With HSE06 on r²SCAN geometries, we obtain for a Zn atom (bonded to 4 O; 3.54 Å from the defect) at an O vacancy (charge 0; the missing O was bonded to 2 Ga and 1 Zn; nearest metals Ga at 1.6 Å, Ga at 1.7 Å, Zn at 2.6 Å, Ga at 3.3 Å and Zn at 3.5 Å) in amorphous InGaZnO4 of low density (5.24 g/cm³) (remark: such values missed their lab check; a learned potential made the glass) a ⁶⁷Zn quadrupole coupling constant (C_Q) of 20.5 MHz.